At the DFT-r2SCAN level, NaAlSiO4 (P1, #1) shows a high-frequency dielectric constant of 2.25.
According to DFT-r2SCAN, NbVO5 (Pna21, #33) has a high-frequency dielectric constant of 4.82, a frequency of the lowest Γ-point optical mode of 27 1/cm, a maximum phonon frequency ω_max at Γ (with NAC) of 1047 1/cm and an average frequency of the IR-active modes of 96 1/cm.
According to DFT-r2SCAN, Cs2AgCl (P4/mmm, #123) has a high-frequency dielectric constant of 4.77, a minimum optical vibrational frequency of 38 1/cm, a maximum phonon frequency ω_max at Γ (with NAC) of 143 1/cm and a frequency of Ag vibrating in phase with its periodic images of 49 1/cm.
According to DFT-r2SCAN, ordered Mg0.75Zn0.25O (Pm-3m, #221) has a high-frequency dielectric constant of 3.43, a frequency of the lowest Γ-point optical mode of 189 1/cm, a maximum phonon frequency ω_max at Γ (with NAC) of 675 1/cm and a reciprocal effective permittivity for polarons (1/ε∞ − 1/ε0) of 0.2101.
According to DFT-r2SCAN, Ca3Al2Ge4O14 (P321) has a high-frequency dielectric constant of 3.22, a minimum optical vibrational frequency of 40 1/cm, a maximum phonon frequency ω_max at Γ (with NAC) of 909 1/cm and a reciprocal effective permittivity for polarons (1/ε∞ − 1/ε0) of 0.256.
At the DFT-HSE06 level, BaPbZr2O6 (Amm2, #38) shows a high-frequency dielectric constant of 4.67, a frequency of the lowest Γ-point optical mode of -35 1/cm and a maximum phonon frequency ω_max at Γ (with NAC) of 726 1/cm.
At the DFT-r2SCAN level, ZnGeTe2 (P3m1) shows a high-frequency dielectric constant of 14.29.
At the DFT-r2SCAN level, Pb3GeS4 (P213, #198) shows a high-frequency dielectric constant of 11.02.
According to DFT-r2SCAN, rock-salt lead(II) sulfide has a high-frequency dielectric constant of 13.96, a frequency of the lowest Γ-point optical mode of 41 1/cm, a maximum phonon frequency ω_max at Γ (with NAC) of 221 1/cm and an average frequency of the IR-active modes of 41 1/cm. Measurements on it find an electronic permittivity of 17 (cubic).
According to DFT-r2SCAN, BaYCuTe3 (Cmcm, #63) has a high-frequency dielectric constant of 8.11.
At the DFT-r2SCAN level, barium aluminate (BaAl2O4) (I-4, #82) shows a high-frequency dielectric constant of 2.73, a frequency of the lowest Γ-point optical mode of 103 1/cm and a maximum phonon frequency ω_max at Γ (with NAC) of 951 1/cm.
At the DFT-r2SCAN level, elpasolite Cs2KInF6 (Fm-3m) shows a high-frequency dielectric constant of 2.19, a frequency of the lowest Γ-point optical mode of 30 1/cm and a maximum phonon frequency ω_max at Γ (with NAC) of 502 1/cm.